DFT results

When the (111) surface of Ca₂LaCuF₈ in I4/mmm is calculated with r2SCAN meta-GGA, the surface energy is 0.51 J/m2.

We ran r2SCAN+rVV10 on the (001) surface of ZnTeO₄ in P2₁/c and found that its surface energy is 1.24 J/m2.

When the (112) surface of Cd₅Al₂Te₈ in I4̄m2 is calculated with r2SCAN meta-GGA, the surface energy is 0.27 J/m2.

We ran r2SCAN meta-GGA on the (101̄2) surface of ScPdSn in P6̄2c and found that its surface energy is 1.20 J/m2.